Simulation summary

Q: What does CAM-B3LYP give for In2Al3P2Sb3 in R3m?
A: The volume per atom is 28 Å³ per atom.

Task: estimate the LAK result for Ba2SrNa in F-43m.
Answer: volume per atom 58 Å³ per atom

Q: What does PET-MAD-S 1.6 (machine-learned potential) give for Al2Se5 in I4/m, No. 87 ((001)-plane biaxial strain: +1%)?
A: The volume per atom is 26 Å³ per atom.

Task: estimate the r²SCAN result for KScSe2 in R-3m, No. 166.
Answer: volume per atom 26 Å³ per atom

Task: estimate the optB88-vdW result for Rb3NbO4 in I4/mmm.
Answer: volume per atom 19 Å³ per atom

Task: estimate the LDA result for ScAl4N5 in I-4m2, No. 119.
Answer: volume per atom 11 Å³ per atom

Task: estimate the optPBE-vdW result for K2SnBr4 in C2/m, No. 12 (remark: doubtful: it relaxed to a cell whose proportions differ from the given one's by over 8%).
Answer: volume per atom 35 Å³ per atom

Task: estimate the PBEsol+D3(BJ) result for Na3AuO in Pm-3m, No. 221 ((001)-plane biaxial strain: +3%).
Answer: volume per atom 19 Å³ per atom